Calculated properties

Within HSE06 ΔSCF on r²SCAN+rVV10 geometries, a C atom (in C4H11OSi; bonded to 3 H and C) of the adsorbed product of the step O-H* + SiMe3(OEt) → O-SiMe2(OEt)* + CH4 on amorphous SiO₂ with a surface OH density of 4.1 nm⁻² (coverage 0.69 × 10¹⁴ cm⁻²) (remark: not checked against measurements; one small patch, and a learned potential made the glass; the surface is metastable, as it has a lower form; the product may have lower forms) is found to have a core-level C 1s binding-energy shift (relative to C bonded to 3 H and C in gaseous SiMe3(OEt)) of -0.07 eV.